formula  case  method  remark  initial-state O 1s binding-energy shift (relative to its element's mean in the defect-free film) [eV]  initial-state O 1s binding-energy shift (relative to the same atom without the defect) [eV]
non-crystalline InGaZnO₄  O atom (bonded to 2 In and 2 Ga; 2.76 Å from the defect) at an O vacancy (charge 0; the missing O was bonded to 1 In, 1 Ga and 1 Zn; nearest metals Ga at 1.8 Å, In at 2.1 Å, Zn at 2.4 Å, Ga at 2.8 Å and Ga at 3.2 Å)  DFT (r2SCAN)  not checked against measurements; a learned potential made the glass; it may ionize in a larger cell; with the core hole its sign may differ  0.56  0.06